DFT results

| formula | space group | case | functional | remark | result |
|---|---|---|---|---|---|
| rhombohedral cadmium magnesium selenide (Cd₂Mg₅Se₇) | R3m, #160 | - | LDA | - | V/N 26.4 Å³ per atom |
| tetragonal lanthanum rhodium aluminum silicide (La₂Rh₂AlSi) | P4mm, #99 | - | r2SCAN | - | lowest ω_opt(Γ) (< 0 if imaginary) 89.94 1/cm |
| tetragonal Fe-Mn-Co-Al compound Fe₂MnCo₅Al₄ | I4/mmm, #139 | - | MACE-MPA-0 (machine-learned potential) | - | bulk modulus K 165 GPa |
| cubic Ba-Sr-Ga compound BaSrGa₄ | F4̄3m, #216 | - | HSE06 | - | E_f -0.39 eV per atom |
| rhombohedral gold indium oxide (AuInO₂) | R3̄m, #166 | - | SevenNet-0 (machine-learned potential) | - | C44 6.65 GPa; Poisson's ratio ν_H in the Hill approximation 0.412; polycrystalline longitudinal sound velocity 3.798 km s⁻¹; transverse acoustic velocity v_T in polycrystalline form 1.465 km s⁻¹; θ_D^el 198.8 K |
| La3In2Ga | P-3m1 | +0.75% uniaxial strain along [11-20] | PBEsol | - | N(E) within ~0.2 eV of E_F 0.628 states/eV per atom; strain energy 0.297 meV/atom; uniaxial stress (tension positive) 0.430 GPa |
| rhombohedral Al₂NP | R3m, #160 | -3% biaxial strain in the (0001) plane | r2SCAN | - | strain energy 23.15 meV/atom; mean in-plane stress (negative in compression) -7.821 GPa |
| full-Heusler Ru₂SiV | - | at 10 GPa | vdW-DF-cx | not the ground state | V/N 12.4 Å³ per atom |